Computed values

Compound; Space group; Case; Method; E_vac − EF [eV]
Pt5Ge2(010); C2/c, no. 15; -; PBEsol; 5.21
Pd7Ag6; R-3m; (0001) surface; r2SCAN; 4.18
MnAl12(310); Im-3, no. 204; -; r2SCAN; 4.17
L12 scandium trialuminide(110); -; -; r²SCAN+rVV10; 4.05